At the MACE-MPA-0 (machine-learned potential) level, triclinic Nb3O10Ta (P1) shows a mixing energy relative to Nb2O5 and Ta2O5 in the C2/c structure of -0.584 meV/atom.